Computed values

With DFT (PBEsol), we obtain for Ca-doped antipolar orthorhombic Pbca Hf₀.₅Zr₀.₅O₂ with 6.25% Ca on the cation sites and 3.12% charge-compensating O vacancies on the O sites (0% biaxial strain relative to the polar phase's (001) plane, lowest-energy orientation for this phase, one Hf₁₅Zr₁₅Ca₂O₆₂ SQS cell) (remark: not checked against measurements) an energy relative to the polar orthorhombic Pca2_1 film of -13.5 meV per formula unit.
With HSE06-D3//r²SCAN+rVV10, we obtain for Ge(100)-(2×1) with one SH and one H on each dimer (SH all on the same side of the row) and adsorbed NH₂ (coverage 0.78 per nm², reacted: NH3 (with H from the surface, on Ge)) (remark: not checked against measurements; electrons probably enter the slab's conduction band, so it's sensitive to the cell and method; other products may be lower) an energy of reactive adsorption from the gas phase, negative for exothermic adsorption of -2.10 eV.
Calculations on an O atom (of a hydroxyl; neighbours Ga at 1.96 Å (which has 5 O), In at 2.26 Å (6 O), In at 2.26 Å (6 O); H at 1.004 Å; 1.0 Å from the defect) at interstitial H (charge +1; as a hydroxyl; nearest metals Ga at 2.5 Å, Ga at 2.5 Å, Zn at 2.6 Å, In at 2.7 Å and In at 2.7 Å) in amorphous In-Ga-Zn oxide (In:Ga:Zn = 2:1:2) with r²SCAN with half a core hole (remark: such values missed their lab check; a learned potential made the glass; includes a lasting rearrangement of the glass) yield an O K-edge XANES onset shift (same atom, with defect minus without) of 2.24 eV and a change in oxygen K-edge X-ray absorption centroid energy from that of the same atom without the defect of 1.62 eV.
With LAK on r²SCAN geometries, we obtain for R3m InGaZnO₄ with H substituted for 1% of the O atoms (4.9×10²⁰ cm⁻³) (Ga and Zn on distinct layers, neutral supercell dopants, site coordinated by 1 Ga + 3 Zn, host r2SCAN lattice constants, SOC neglected) (remark: not checked against measurements) a v_doped/v_undoped (band velocity at the Fermi surface, supercell folding corrected) of 0.93, a Fermi-surface spectral weight of the unfolded band of 96 %, a projection of the band onto H atoms at the Fermi surface of 0.3 % and a percentage contribution of the replaced atom to the undoped band at the Fermi level of 0.4 %.
Calculations on the zinc-sodium pair (Zn_{Si}–Naᵢ) in diamond cubic silicon (space group Fd3̄m, cubic) (charge 0, spin 1/2, about Cs symmetry, nucleus: Na with 1 Zn at 2.50 Å and 9 Si at 2.54 to 2.83 Å, part of the defect, 2.77 Å from the atom with the most spin) with DD-PBE0 on HSE06 geometries (remark: probably depends on the cell's size) yield an e²qQ/h for ²³Na of -1.39 MHz and a Voronoi spin population of the atom of 0.016 electrons.
With r2SCAN meta-GGA, we obtain for substitutional copper on the aluminum site in Al₈SbAs₇ (space group F4̄3m, cubic) (ordered alloy, 16e, local environment 3As+1Sb, average bond 2.49 Å) a r_min(Cu–As), charge state q = -1 of 2.38 Å, a distance of the Cu atom from the lattice site, charge -1 of 0.14 Å, a r_min(Cu–As), charge state q = -2 of 2.37 Å and a distance of the Cu atom from the lattice site, charge -2 of 0.11 Å.
Calculations on substitutional cobalt on the gallium site in beta-gallium(III) oxide (6-fold O-coordinated Ga site, mean distance 2.00 Å, total magnetic moment 2 μB for q = 0 and 3 μB for q = -1, metastable configuration for q = 0) with DD-r²SCAN (remark: a lower electronic state was found; such barriers missed their lab check, and real ones can be far lower) yield a classical electron trapping barrier from configuration-coordinate potential energy curves, defect charge 0 before capture of 0.59 eV and a Marcus barrier for electron capture in charge state 0 of 0.69 eV.
With harmonic transition-state theory on optB88-vdW//rev-vdW-DF2, we obtain for the reaction Rh(acac)(cod)* → Rh(acac)* + cod* on Rh(211) precovered with 5.6 Al per nm² (1.78 nm² cell, acac: acetylacetonate, cod: 1,5-cyclooctadiene) (remark: the same calculation in rev-vdW-DF2 missed its lab check on clean surfaces' barriers; may be too fast, as any rise to the separated fragments isn't counted) a log10 of the fraction of gas-phase collisions with the surface that lead to reaction at 300 °C of 0.0.
With LAK on r²SCAN geometries, we obtain for a Zn atom (bonded to 4 O; 2.94 Å from the defect) at an O vacancy holding two H (charge +2; as one H on metal and a hydroxyl; the missing O was bonded to 1 Ga and 3 Zn; nearest metals Zn at 1.7 Å, Zn at 2.0 Å, Zn at 2.9 Å, Ga at 3.0 Å and Zn at 3.1 Å) in amorphous Ga-Zn oxide (Ga:Zn = 1:2) (remark: such values missed their lab check; a learned potential made the glass; includes a lasting rearrangement of the glass) a nuclear quadrupole coupling constant C_Q of ⁶⁷Zn of 20.3 MHz.
Calculations on an ordered monolayer of the carboxylic acid C3H6O2 (R-COOH → RCOO* + H*, R = ethyl, H* on a surface anion) on bare rutile TiO2(110) (3.49 molecules per nm², 2 per cell) with rev-vdW-DF2 (remark: this kind of calculation missed its lab check; sensitive to the slab's thickness; such changes were mostly too negative; protons moved, so the layer isn't quite the equation's product) yield a Φ_coated − Φ_uncoated (step in E_vac at zero band bending) of -1.89 eV.
With r²SCAN+rVV10, we obtain for the reaction Mg* + 2 Cl* + 2 Htfac(g) → Mg vacancy + Mg(tfac)2(g) + 2 HCl(g) (tfac = trifluoroacetylacetonate) at a top Mg atom (originally bonded to 5 Cl) on MgCl2(10-14) (1.56 nm² cell) (remark: this method missed its lab check on which materials etch) an energy of the overall reaction per atom removed of 2.11 eV.
Calculations on the boron-gallium pair (B_{Ga}–Ga_{As}) in cubic gallium(III) arsenide (charge -1, spin 1/2, about Cs symmetry, nucleus: As with 4 Ga at 2.45 to 2.51 Å, 3.95 Å from the atom with the most spin, mean of 2 alike) with r²SCAN on HSE06 geometries yield a ⁷⁵As NQCC of 22.6 MHz and a Voronoi spin population of the atom of 0.076 electrons.